Computed values

Formula, Space group, Case, Method, Remark, Result
(0001)-oriented wurtzite Al0.67Sc0.33N between short-circuited titanium-terminated TiN(111) electrodes, -, "8 cation planes thick, ordered alloy with zigzag chains of the rarer cation, rock-salt TiN strained to fit the film, single domain, with Y in place of all the outermost cations at its top interface, at the bottom electrode", TASK on r²SCAN+rVV10 geometries, "the same calculation in r2SCAN+rVV10 missed its lab check; the electrode is strained by up to 5.6%; an interface reacted; carriers spilled into the film in r2SCAN+rVV10, so barriers and fields reflect a pinned band edge, not the interface; includes any change in the interface's bonding", change in the electron barrier on polarization switching (pointing away from the electrode minus toward it) -1.23 eV
"Si(111), with one OH on each top Si atom", -, "reaction O-H* + HfCl4 → O-HfCl3* + HCl (first ligand exchange), A = 1.15 nm² per surface cell", transition-state theory on r²SCAN+rVV10, this method missed its lab check on barriers, "log10 of the rate constant of crossing the barrier in s⁻¹ (from the adsorbed state, 100 °C) 8.5; log10 of the rate constant of crossing the barrier in s⁻¹ (from the adsorbed state, 200 °C) 9.3; log10 of the rate constant of crossing the barrier in s⁻¹ (from the adsorbed state, 300 °C) 9.8; log10 of the rate constant of crossing the barrier in s⁻¹ (from the adsorbed state, 400 °C) 10.1"
amorphous InGaZnO4 with 6.9 OH per nm², -, "O atom (in C5H8InO3; bonded to C and In; one of 2 alike) of the adsorbed product of the step O-In(acac)2* + H2O → O-In(OH)(acac)* + Hacac (earlier: In(acac)3 binds at O-H and loses acac as Hacac), coverage 0.86 per nm²", r²SCAN on r²SCAN+rVV10 geometries, "one small patch, and a learned potential made the glass; the surface is metastable, as it has a lower form; the product may have lower forms", adsorbate's gain of Bader electrons with the core hole (which overstates the charge transfer) 0.17
carborundum (SiC), F-43m, "vanadium replacing silicon at the carbon core of the Lomer edge dislocation, Burgers vector 1/2⟨110⟩, line along ⟨110⟩, glide plane (001), core structure: 5/7 ring, one defect per 12.3 Å of line", DFT (r2SCAN), "this method missed its lab check in Si; may be much too strong, as the cell's other dislocations add to the shear; the crystal between the cell's cores is strongly sheared", "binding energy to the dislocation (positive if they attract, Fermi level 0.34 eV above the valence band) 0.49 eV; binding energy to the dislocation (positive if they attract, Fermi level 1.66 eV above the valence band) 1.58 eV"
zinc-blende AlAs, F-43m, "Cr on Al's site, net spin 3 μB at charge 0 and 4 μB at charge -1", HISS, such values missed their lab check, emission width at 0 K (electron capture at charge 0) 0.15 eV; emission width at 0 K (hole capture at charge -1) 0.16 eV
TS2 structure on the Si–Ge cleavage pathway of Si(GeH3)(OH)2-GeH3 (a molecular model of SiGe) reacting with HF in water, -, "4 further explicit waters, etchant at 1 mol/L, associative path; at this point: Si-Ge breaks", B3LYP-D4/C-PCM, -, Si-Ge distance (bond to the leaving group) 3.089 Å; magnitude of the imaginary frequency 81 cm-1
transition state in the aqueous cleavage of the Si-Si bond of SiH2-SiH2 in the ring SiH2(SiH2)4 (a cluster model of amorphous silicon) by HF, -, "3 further explicit waters, etchant at 1 mol/L, direct path with no adduct; at this point: Si-F forms, Si-Si breaks and 4 H transfers", ωB97M-V/SMD//B3LYP-D4, -, Si-Si Wiberg bond order (bond to the leaving group) 0.17; intrinsic atomic orbital charge on the central Si 0.82 e; intrinsic atomic orbital charge on the leaving Si -0.27 e; Si-F Wiberg bond order (forming bond) 0.53
"fluorinated monoclinic ZrO2(-111), with 18.0 F per nm²", -, "reaction Zr* + 4 F* + CF3COOH(g) → Zr vacancy + ZrF3(CF3COO)(g) + HF(g) at a top Zr atom (originally bonded to 6 F; already out on the surface, 6.4 Å from its lattice site), in a rebuilt form of the surface, 1.33 nm² cell", ωB97M-V//r²SCAN+rVV10, "r2SCAN+rVV10 missed its lab check on which materials etch; the surface has many rebuilt forms, and lower ones may exist; the surface is metastable, as it has a lower form", overall reaction energy per atom removed 2.80 eV